DFT results

- Co at the Ir(111)/TiN(001) coincidence interface, solute coverage 1 atom per 1.02 nm², 16:11 coincidence cell, 4.3° rotation, TiN strained 3.6% and 0.3%: GGA-PBEsol (remark: the same calculation in r2SCAN missed its lab check; an idealized interface, with no sites tried inside the TiN) change in Griffith work of interfacial separation per solute atom (Rice-Wang, negative if embrittling), solute on the iridium fracture surface 0.02 eV
- Ni at the Σ3 (111)[1-10] symmetric tilt grain boundary in fcc Al, one solute atom per 0.83 nm²: r²SCAN (remark: only its sign was checked against measurements; may depend on the cell's size) effect of solute on work of separation, per solute atom, Rice-Wang (positive = cohesion-enhancing, negative = embrittling), ground-state solute site on either fracture surface 0.06 eV, W_sep(segregated) − W_sep(clean), solute at the lowest-energy site on either fracture surface 0.01 J/m2
- S-segregated Cu(111)/Mo(110) coincidence interface, 1 solute per 1.11 nm², 10:8 surface unit cell match, twist angle 5.3°, Mo strain 0.3% and -1.7%: GGA-PBEsol (remark: the same calculation in r2SCAN missed its lab check; an idealized interface, with no sites tried inside the Mo; the conductor would break within itself first) change in Griffith work of interfacial separation per solute atom (Rice-Wang, negative if embrittling), solute on the molybdenum fracture surface -3.03 eV
- Mg at the Ir(111)/α-quartz SiO2(0001) coincidence interface with O-terminated SiO2, solute coverage 1 atom per 0.83 nm², 13:4 coincidence cell, 13.9° rotation, SiO2 strained -0.4% and -0.4%: r²SCAN (remark: this method missed its lab check; an idealized interface, with no sites tried inside the SiO2; the partner has distorted; a lower, rearranged form isn't counted; the fracture surfaces are metastable; the bare oxygen-rich face may have a lower form) change in Griffith work of interfacial separation per solute atom (Rice-Wang, negative if embrittling), solute on the iridium fracture surface 2.18 eV, change in ideal work of separation per area, solute remaining on the Ir surface 0.42 J/m2
- Ru at the coincidence interface of Mo(110) with N-terminated wurtzite AlN(000-1), one solute atom per 0.84 nm², matched at 6:5 surface cells, rotated by 19.5°, AlN strained by 1.4% and -0.6%: GGA-PBEsol (remark: the same calculation in r2SCAN missed its lab check; an idealized interface, with no sites tried inside the AlN; includes a transfer of charge that parted faces wouldn't have) free-surface minus interface segregation energy per solute atom (Rice-Wang, negative = embrittling), with the solute on the AlN fracture surface -0.15 eV
- Cu substituting for Ir at the coincidence interface of IrAl(110) with O-terminated α-quartz SiO2(0001), one solute atom per 1.27 nm², matched at 10:6 surface cells, rotated by 0°, SiO2 strained by 1.4% and -0.6%: RPBE (remark: the same calculation in r2SCAN missed its lab check; an idealized interface, with no sites tried inside the SiO2; the partner has distorted; the conductor would break within itself first; the fracture surfaces are metastable; the bare oxygen-rich face may have a lower form) free-surface minus interface segregation energy per solute atom (Rice-Wang, negative = embrittling), with the solute on the IrAl fracture surface 0.22 eV
- Ge at the coincidence interface of Cu(111) with N-terminated WC-type TaN(0001), one solute atom per 0.66 nm², matched at 4:3 surface cells, rotated by 30°, TaN strained by -0.6% and -0.6%: GGA-PBEsol (remark: the same calculation in r2SCAN missed its lab check; an idealized interface, with no sites tried inside the TaN; the fracture surfaces are metastable) free-surface minus interface segregation energy per solute atom (Rice-Wang, negative = embrittling), with the solute on the TaN fracture surface -1.12 eV
- Ru-decorated Mo(110)–bcc Ta(110) coincidence interface, 1 solute per 0.63 nm², 9:8 surface unit cell match, twist angle 19.5°, Ta strain 1.1% and 1.1%: r²SCAN (remark: this method missed its lab check; an idealized interface, with no sites tried inside the Ta; an atom of the conductor has entered the other material) change in Griffith work of interfacial separation per solute atom (Rice-Wang, negative if embrittling), solute on the molybdenum fracture surface 0.01 eV, change in ideal work of separation per area, solute remaining on the Mo surface 0.00 J/m2
- Cu (fcc) sigma-3 (111)[1-10] symmetric tilt grain boundary containing Re, one solute per 0.66 nm² of boundary area: RPBE (remark: only its sign in r2SCAN was checked against measurements) effect of solute on work of separation, per solute atom, Rice-Wang (positive = cohesion-enhancing, negative = embrittling), ground-state solute site on either fracture surface 0.10 eV
- interstitial B at the coincidence interface of tetragonal MoSi2(110) with O-terminated α-quartz SiO2(0001), solute coverage 1 atom per 1.59 nm², 9:7 coincidence cell, 19° rotation, SiO2 strained 4.4% and 4%: GGA-PBEsol (remark: the same calculation in r2SCAN missed its lab check; an idealized interface, with no sites tried inside the SiO2; the partner has distorted; the conductor would break within itself first; the fracture surfaces are metastable; the bare oxygen-rich face may have a lower form) free-surface minus interface segregation energy per solute atom (Rice-Wang, negative = embrittling), with the solute on the MoSi2 fracture surface -0.38 eV
- Br at the Cu(111)/β-Si3N4(0001) coincidence interface, solute coverage 1 atom per 0.50 nm², 9:1 coincidence cell, 0° rotation, Si3N4 strained -0.3% and -0.3%: RPBE (remark: the same calculation in r2SCAN missed its lab check; an idealized interface, with no sites tried inside the Si3N4; the conductor would break within itself first; the fracture surfaces are metastable) change in Griffith work of interfacial separation per solute atom (Rice-Wang, negative if embrittling), solute on the copper fracture surface -2.79 eV
- Pb at the Cu(111)/TiN(111) coincidence interface with N-terminated TiN, solute coverage 1 atom per 0.66 nm², 4:3 coincidence cell, 30° rotation, TiN strained -2.4% and -2.4%: RPBE (remark: the same calculation in r2SCAN missed its lab check; an idealized interface, with no sites tried inside the TiN) free-surface minus interface segregation energy per solute atom (Rice-Wang, negative = embrittling), with the solute on the TiN fracture surface -2.96 eV
- Sc at the Σ17 (530)[001] symmetric tilt grain boundary in bcc Mo, one solute atom per 0.87 nm²: RPBE (remark: only its sign in r2SCAN was checked against measurements) Rice-Wang strengthening energy per solute atom (positive = strengthening, negative = embrittling), solute left at its as-cleaved site -0.45 eV
- In substituting for Al at the Σ5 (310)[001] symmetric tilt grain boundary in θ-CuAl2, one solute atom per 0.91 nm²: GGA-PBEsol (remark: not checked against measurements) effect of solute on work of separation, per solute atom, Rice-Wang (positive = cohesion-enhancing, negative = embrittling), ground-state solute site on either fracture surface -0.58 eV
- substitutional W on the Ni sublattice at the NiAl(110)/bilayer graphene coincidence interface, 1.04 nm² per solute atom, 9:20 coincidence of surface unit cells, 30° in-plane rotation, strain in graphene of 0.8% and -1.2%: rev-vdW-DF2 (remark: the same calculation in r2SCAN missed its lab check; an idealized interface, with no sites tried inside the graphene) free-surface minus interface segregation energy per solute atom (Rice-Wang, negative = embrittling), with the solute on the NiAl fracture surface 0.05 eV
- Hf impurity at the Σ7 (21-30)[0001] symmetric tilt grain boundary in hexagonal close-packed Ru, one solute per 0.61 nm² of boundary area: r²SCAN (remark: only its sign was checked against measurements; the host has moments that may be an artifact) effect of solute on work of separation, per solute atom, Rice-Wang (positive = cohesion-enhancing, negative = embrittling), ground-state solute site on either fracture surface 0.34 eV, W_sep(segregated) − W_sep(clean), solute at the lowest-energy site on either fracture surface 0.09 J/m2
- P on the Al site at the coincidence interface between RuAl(110) and O-terminated α-quartz SiO2(0001), solute coverage 1 atom per 1.26 nm², 10:6 coincidence cell, 0° rotation, SiO2 strained 1.1% and -1%: GGA-PBEsol (remark: the same calculation in r2SCAN missed its lab check; an idealized interface, with no sites tried inside the SiO2; the partner has distorted; the interface was relaxed in a higher electronic state; the conductor would break within itself first; the fracture surfaces are metastable; the bare oxygen-rich face may have a lower form) free-surface minus interface segregation energy per solute atom (Rice-Wang, negative = embrittling), with the solute on the RuAl fracture surface -0.03 eV
- substitutional Mn_Si at the coincidence-site interface of C54-structure TiSi2(001) with WC-structured TaN(0001) terminated by Ta, a single solute atom per 1.38 nm², 7:19 in-plane cell ratio, misoriented by 4.2°, TaN strained -1.2%/-1.8%, shortest axis taken as a and longest as c: RPBE (remark: the same calculation in r2SCAN missed its lab check; an idealized interface, with no sites tried inside the TaN; may depend strongly on the coverage; the conductor would break within itself first) free-surface minus interface segregation energy per solute atom (Rice-Wang, negative = embrittling), with the solute on the TiSi2 fracture surface 0.09 eV
- S substituting for Mo at the coincidence interface of tetragonal MoSi2(110) with TiN(001), solute coverage 1 atom per 1.06 nm², 6:12 coincidence cell, 1.7° rotation, TiN strained 2.7% and -3.8%: r²SCAN (remark: this method missed its lab check; an idealized interface, with no sites tried inside the TiN) free-surface minus interface segregation energy per solute atom (Rice-Wang, negative = embrittling), with the solute on the MoSi2 fracture surface -1.83 eV, change in work of separation per unit area, solute on the MoSi2 fracture surface -0.28 J/m2
- Te-segregated Cu(111)/Ru(0001) coincidence interface, 1 solute per 0.72 nm², 13:12 surface unit cell match, twist angle 16.1°, Ru strain -2.7% and -2.7%: GGA-PBEsol (remark: the same calculation in r2SCAN missed its lab check; an idealized interface, with no sites tried inside the Ru; the conductor would break within itself first) change in Griffith work of interfacial separation per solute atom (Rice-Wang, negative if embrittling), solute on the ruthenium fracture surface -2.93 eV
- interfacial W replacing Cu in the CSL-matched θ-CuAl2/TiN (001)/(001) interface with Al-terminated θ-CuAl2, solute coverage 1 atom per 0.72 nm², 1:4 coincidence cell, 0° rotation, TiN strained 0.3% and 0.3%: r²SCAN (remark: this method missed its lab check; an idealized interface, with no sites tried inside the TiN; may depend strongly on the coverage) free-surface minus interface segregation energy per solute atom (Rice-Wang, negative = embrittling), with the solute on the TiN fracture surface 5.24 eV, change in work of separation per unit area, solute on the TiN fracture surface 1.17 J/m2
- interstitial O at the Σ3 (112)[1-10] symmetric tilt grain boundary in L12 Al3Sc, one solute per 1.64 nm² of boundary area: RPBE (remark: not checked against measurements; the cut leaves faces that lie above the crystal's plain ones) effect of solute on work of separation, per solute atom, Rice-Wang (positive = cohesion-enhancing, negative = embrittling), ground-state solute site on either fracture surface -1.35 eV
- Cl replacing Ni at the coincident-site interface formed by Si-terminated NiSi2(111) and Si-terminated 3C-SiC(111), solute coverage 1 atom per 1.13 nm², 9:13 coincidence cell, 13.9° rotation, SiC strained 2.9% and 2.9%: RPBE (remark: the same calculation in r2SCAN missed its lab check; an idealized interface, with no sites tried inside the SiC; the conductor would break within itself first) free-surface minus interface segregation energy per solute atom (Rice-Wang, negative = embrittling), with the solute on the NiSi2 fracture surface -2.54 eV
- interstitial N at the coincidence interface of B20 CoSi(001) with two sheets of graphene, one solute atom per 0.77 nm², matched at 4:15 surface cells, rotated by 15°, graphene strained by 0.8% and -3%: RPBE+D4 (remark: the same calculation in r2SCAN missed its lab check; an idealized interface, with no sites tried inside the graphene; the interface was relaxed in a higher electronic state; the host has moments that may be an artifact) Rice-Wang strengthening energy η per solute atom (η < 0 for embrittlement, solute on the graphene side after separation) 4.38 eV
- interstitial fluorine at the Σ = 11 (113)[1-10] symmetrical tilt grain boundary in fluorite-type CoSi2, one solute per 0.94 nm² of boundary area: RPBE (remark: not checked against measurements; it's nearly two separate defects in one place; on the faces it's nearly two separate defects; the fracture surfaces are metastable) Rice-Wang strengthening energy per solute atom (positive = strengthening, negative = embrittling), solute left at its as-cleaved site -1.49 eV
- Rh (fcc) sigma-3 (112)[1-10] symmetric tilt grain boundary containing Pt, one solute per 0.71 nm² of boundary area: GGA-PBEsol (remark: only its sign in r2SCAN was checked against measurements) effect of solute on work of separation, per solute atom, Rice-Wang (positive = cohesion-enhancing, negative = embrittling), ground-state solute site on either fracture surface -0.27 eV
- Co at the coincidence interface of Mo(110) with two sheets of graphene, 1.12 nm² per solute atom, 16:22 coincidence of surface unit cells, 6.2° in-plane rotation, strain in graphene of -0.1% and -2.6%: RPBE+D4 (remark: the same calculation in r2SCAN missed its lab check; an idealized interface, with no sites tried inside the graphene; its dispersion energy is unsure; its electronic state is unsure) Rice-Wang strengthening energy η per solute atom (η < 0 for embrittlement, solute on the graphene side after separation) 4.38 eV
- interstitial O at the Σ5 (310)[001] symmetric tilt grain boundary in rock-salt TiN, one solute atom per 0.57 nm²: r²SCAN (remark: not checked against measurements) effect of solute on work of separation, per solute atom, Rice-Wang (positive = cohesion-enhancing, negative = embrittling), ground-state solute site on either fracture surface -1.63 eV, W_sep(segregated) − W_sep(clean), solute at the lowest-energy site on either fracture surface -0.46 J/m2, fracture-surface segregation energy, lowest over the sites of both surfaces, relative to interstitial solute in bulk TiN (negative = attractive) -6.45 eV
- Mo substituting for Al at the Σ3 (111)[1-10] symmetric tilt grain boundary in CsCl-type RhAl, one solute atom per 0.61 nm²: r²SCAN (remark: not checked against measurements; the fracture surfaces are metastable) effect of solute on work of separation, per solute atom, Rice-Wang (positive = cohesion-enhancing, negative = embrittling), ground-state solute site on either fracture surface -1.44 eV, W_sep(segregated) − W_sep(clean), solute at the lowest-energy site on either fracture surface -0.38 J/m2, E_seg^FS (substitutional in bulk RhAl → lowest-energy site on either fracture surface, negative = bound) -1.70 eV
- B_Si at the coincidence-site-lattice interface between Si-terminated CoSi2(111) and N-terminated wurtzite AlN(000-1), solute coverage 1 atom per 1.10 nm², 9:13 coincidence cell, 13.9° rotation, AlN strained 0.7% and 0.7%: GGA-PBEsol (remark: the same calculation in r2SCAN missed its lab check; an idealized interface, with no sites tried inside the AlN; the conductor would break within itself first; includes a transfer of charge that parted faces wouldn't have) free-surface minus interface segregation energy per solute atom (Rice-Wang, negative = embrittling), with the solute on the AlN fracture surface -3.29 eV
- Mn_Sc at the Al3Sc(111)//Ti(0001) CSL interface, 1 solute per 0.87 nm², 1:4 surface unit cell match, twist angle 0°, Ti strain -1.6% and -1.6%: r²SCAN (remark: this method missed its lab check; an idealized interface, with no sites tried inside the Ti; the conductor would break within itself first) free-surface minus interface segregation energy per solute atom (Rice-Wang, negative = embrittling), with the solute on the Al3Sc fracture surface 0.37 eV, change in work of separation per unit area, solute on the Al3Sc fracture surface 0.07 J/m2
- Ti substituting for Al at the coincidence interface of RhAl(110) with O-terminated α-quartz SiO2(0001), one solute atom per 1.25 nm², matched at 10:6 surface cells, rotated by 0°, SiO2 strained by 0.9% and -1.1%: r²SCAN (remark: this method missed its lab check; an idealized interface, with no sites tried inside the SiO2; the partner has distorted; the conductor would break within itself first; the fracture surfaces are metastable; the bare oxygen-rich face may have a lower form) free-surface minus interface segregation energy per solute atom (Rice-Wang, negative = embrittling), with the solute on the RhAl fracture surface 0.54 eV, change in work of separation per unit area, solute on the RhAl fracture surface 0.07 J/m2